{"compound": "reaction CuCl* + Al* → AlCl* + Cu* on Al-terminated θ-CuAl2(001) precovered with 15.7 Al per nm²", "system": "1.46 nm² surface supercell", "method": "rev-vdW-DF2", "remark": "this method missed its lab check on clean surfaces' barriers; the surface itself rearranges; the clean surface's value is doubtful; the barrier may be too low, as DFT didn't follow the whole path; only an estimate, as no saddle converged", "difference in gas-referenced transition-state energy between the covered and clean surfaces (covered − clean) [eV]": -0.31}
{"compound": "reaction Mo((CH3)3CN)2(N(CH3)2)2* → Mo(CH3C(CH2)(CH3)N)((CH3)3CN)(N(CH3)2)2* + H* on Mo(110) precovered with 3.4 N(CH3)2 per nm²", "system": "1.75 nm² surface supercell", "method": "r2SCAN+rVV10//rev-vdW-DF2", "remark": "the same calculation in rev-vdW-DF2 missed its lab check on clean surfaces' barriers; the layer rearranges into a higher form than its reference, and a lower one may exist; it binds differently on the clean surface", "difference in gas-referenced transition-state energy between the covered and clean surfaces (covered − clean) [eV]": 4.07}